DFT results

| Formula | Symmetry | System | Functional | Remark | Ionization potential (IP) [eV] |
|---|---|---|---|---|---|
| tetragonal LiGaO2 | I-42d | (110) face, 9.5 Å film | DFT-HSE06 | - | 7.30 |
| trigonal SnGe2Te3 | P3m1 | 2D sheet, 1 layer | TASK | doubtful | 3.30 |